Computed values

Ir6Zn3Al2Ga in Immm, +2.4% shear strain between [001] and [010] by optB88-vdW -> density of states within about 0.4 eV of the Fermi level 0.294 states/eV per atom
monoclinic AuSn₂Bi₃ in Cc, No. 9 by N12 -> density of states within about 0.4 eV of the Fermi level 0.271 states/eV per atom
Mn6ZnGaSn4 in P6/mmm by DFT-PBEsol -> density of states within about 0.4 eV of the Fermi level 0.936 states/eV per atom, spin polarisation near the Fermi level -7.52 %, shear modulus (Hill average) 55.83 GPa, Young's modulus (Hill average) 138.2 GPa, elastic constant C11 146.5 GPa, elastic constant C12 60.51 GPa
monoclinic PtAg₅ in P2/m, No. 10 by DFT-r2SCAN -> density of states within about 0.4 eV of the Fermi level 0.258 states/eV per atom, highest zone-centre vibration of the computed cell 177.9 cm⁻¹
cubic AuCaSb in F-43m, No. 216 by r²SCAN-L -> density of states within about 0.4 eV of the Fermi level 0.087 states/eV per atom
hexagonal HfMoN₂ in P-6, No. 174 by DFT-HSE06 -> density of states within about 0.4 eV of the Fermi level 0.151 states/eV per atom
Ti6HfNb2In3 in Cmmm, +2.4% biaxial strain in the (001) plane, other dimensions held by DFT (LDA) -> density of states within about 0.4 eV of the Fermi level 1.280 states/eV per atom
Lu2Pt2Al in C2/m by vdW-DF2 -> density of states within about 0.4 eV of the Fermi level 0.654 states/eV per atom
ZrTi3N2 in Imma by DFT-PBEsol -> density of states within about 0.4 eV of the Fermi level 0.533 states/eV per atom, shear modulus (Hill average) 114.3 GPa, Young's modulus (Hill average) 289.4 GPa, Poisson's ratio (Hill average) 0.266, longitudinal speed of sound in a polycrystal 7.999 km/s, transverse speed of sound in a polycrystal 4.514 km/s
monoclinic BaLaS₂ in C2/m, No. 12 by r²SCAN+SOC -> density of states within about 0.4 eV of the Fermi level 0.421 states/eV per atom
MoW3Ir2Cu2 in C222 by vdW-DF-C09 -> density of states within about 0.4 eV of the Fermi level 0.920 states/eV per atom
tetragonal Ag₄CuAu₃As₄ in I-42m, No. 121 by DFT-HSE06 -> density of states within about 0.4 eV of the Fermi level 0.294 states/eV per atom
orthorhombic Ni₅Sn in Cmmm, No. 65 by DFT-r2SCAN -> density of states within about 0.4 eV of the Fermi level 0.941 states/eV per atom, spin polarisation near the Fermi level -53.63 %, highest zone-centre vibration of the computed cell 281.5 cm⁻¹, largest spin moment on one atom 0.532 μB
monoclinic Y₆Zn₄AlGa in C2/m, No. 12 by SOGGA11 -> density of states within about 0.4 eV of the Fermi level 0.733 states/eV per atom
tetragonal Nb₂Te in P4/nmm, No. 129 by LDA (VWN) -> density of states within about 0.4 eV of the Fermi level 0.672 states/eV per atom
orthorhombic BaCu₂O₃ in Cmmm, No. 65 by DFT-HSE06 -> density of states within about 0.4 eV of the Fermi level 0.217 states/eV per atom